Calculated properties

HSE06 predicts that a Ca<sub>i</sub> center in Al<sub>25</sub>Hf<sub>12.5</sub>O<sub>62.5</sub> glass (at.%) (mean over sites) (remark: this method missed its lab check; a learned potential made the glass; only 1 of 6 sites gave a value) has an E<sub>vert</sub>(+1→+2) referenced to the valence band maximum of 3.10 eV and an energy separation from the vertical +1 → +2 level up to the conduction band edge of 2.88 eV. r2SCAN+rVV10 predicts that amorphous Ge25Se46S29 (remark: a learned potential made the glass) has an average Z*(Ge) of 2.41 e, an average Z*(S) of -1.12 e and an average Z*(Se) of -0.61 e.